Computed values

Within DFT (LDA), Al6PAs3Sb2 [Pmm2] (+1.2% uniaxial strain along [010]) is found to have a calculated minimum direct energy gap of 0.685 eV.
AlInN2 [P3m1, #156] was studied in HSE06@PBE, where its calculated minimum direct energy gap equals 2.116 eV. In experiments on Al0.5In0.5N (alloy, wurtzite, P63mc), the optical gap is 2.56 eV (film, sputtered on sapphire, degenerate n-type 10^20-10^21 cm-3, Burstein-Moss shifted).
Cu2ZnSnS3Se [P1, #1] (uniaxial strain ε = +1.2% along [010]) was studied in PBE0, where its calculated minimum direct energy gap equals 1.860 eV.
AuTeI [P21/c, #14] was studied in DFT (LDA), where its calculated minimum direct energy gap equals 0.783 eV. Experimentally, AuTeI (P21/c) has an optical gap of 0.9 eV (approximate value, spectral reflectance).
Hg2Mg3S2Se3 [R3m] was studied in DFT-PBEsol, where its calculated minimum direct energy gap equals 0.213 eV.
Within HSE06@PBE, SrGa2HfO6 [Imm2, #44] is found to have a calculated minimum direct energy gap of 4.720 eV.
Mg2SnSiO6 [R3, #146] was studied in PBE0@PBE, where its calculated minimum direct energy gap equals 6.109 eV.
Within GW (G₀W₀@PBE), zirconium tetrabromide (ZrBr4) [P2/c, #13] (biaxially strained by +3% in the (001) plane) is found to have a calculated minimum direct energy gap of 4.936 eV.
Within hybrid DFT (HSE06), a free-standing 2D crystal of HfZrS3Se is found to have a calculated minimum direct energy gap of 1.488 eV.
Within HSE06@PBE, Si3ZrO8 [Cmmm, #65] is found to have a calculated minimum direct energy gap of 3.354 eV.
Sr2Zr2O3Se3 [Pmmm, #47] was studied in PBE0@PBE, where its calculated minimum direct energy gap equals 2.579 eV.
Within DFT-PBE, cubic perovskite potassium niobate (+2% biaxial strain in (001), no Poisson relaxation) is found to have a calculated minimum direct energy gap of 2.126 eV.